DFT results

| formula | case | method | remark | a-axis relative permittivity between −1 and +1 MV/cm | induced dipole moment per unit volume along a at 1 MV/cm [μC/cm2] | dielectric energy density under a field of 1 MV/cm applied along a [J/cm³] |
|---|---|---|---|---|---|---|
| perovskite BaZrO3 with 1 Mg for Ba in 8 formula units | stress-free, space group Amm2, pseudocubic axes a ≤ b ≤ c, single domain at 0 K and fixed strain | DFT-LDA | not checked against measurements; the cell is polar, so this may be a frozen ferroelectric's response | 34.6 | 2.98 | 1.49 |